Simulation summary

surface reaction HCOOH* → HCOO* + H* over Mo(321) in the presence of 1.8 adsorbed acac groups per nm², 1.67 nm² cell, acac: acetylacetonate by optB88-vdW//rev-vdW-DF2 (remark: the same calculation in rev-vdW-DF2 missed its lab check on clean surfaces' barriers; the layer has a lower arrangement that the search missed; any barrier to entering the layer is left out) -> apparent activation energy relative to the gas-phase reactant -1.23 eV
added Mo atom in a-GeS₂, net charge 0, mean of per-cell minimum-energy sites by PBEsol on r2SCAN geometries (remark: not checked against measurements; a learned potential made the glass; the guest binds to a flaw of the glass in some cells) -> solution energy relative to bulk Mo -0.51 eV, solution energy (atomic Mo reference) -7.63 eV